Computed values

With PBEsol+SOC, we obtain for N_O in BeCdO2 (I-42d) (12.5% N doping) (remark: doubtful) a computed maximum gap around the Fermi energy of 0.562 eV.
Calculations on CuAg3N4C4O4 (P-1) with TM (remark: doubtful) yield a harmonic average of the effective mass of holes over crystal directions of 1.038 m_e.
Calculations on Tl4ZrTe4 (110) (C2/m) (16.2 Å thick film) with TM yield a computed lowest direct bandgap of 0.818 eV.
With HSE12s, we obtain for Mg6YAg4 (P-6m2) a DOS within ~0.4 eV of EF of 0.384 states/eV per atom.
With HSE06 hybrid DFT, we obtain for Zr2Ge (P-62m) a computed band gap of 0.00 eV.
Calculations on neutral O_i in YCuAs2 (C2/m) (cell size N_atoms = 32) with r2SCAN meta-GGA yield a maximum displacement of a host atom from its unrelaxed position of 0.667 Å.
With DFT (PBEsol), we obtain for Se_Cl in K3YCl6 (R-3) (substituted fraction x = 1/24) a net spin magnetisation per cell of 1 μB and a maximum local spin moment of 0.650 μB.
Calculations on ordered W0.5Mo4.5Ge2Si (P1) with r2SCAN meta-GGA yield a cell parameter a of 4.942 Å, a cell parameter along the b axis of 7.343 Å and a unit cell dimension c of 7.347 Å.
Calculations on a 2D sheet of BiIn3Sb2Te9 (Cm) (2L) with r²SCAN+D3(BJ) yield an avg. NN distance rNN of 2.952 Å, a vertical height h between the lowest and highest atoms of 17.57 Å and a mean interlayer distance of 10.29 Å.
Calculations on Ti2TaRu6Al3 (P-3m1) with AM05 yield a DOS within ~0.4 eV of EF of 0.689 states/eV per atom.
Calculations on AgCoTe2 (R-3m) with HSE06 hybrid DFT yield a computed band gap of 0.00 eV.
With PBEsol+D3(BJ), we obtain for the (100) surface of SrCl4 (P-1) (15.3 Å film) an electron affinity of 4.79 eV.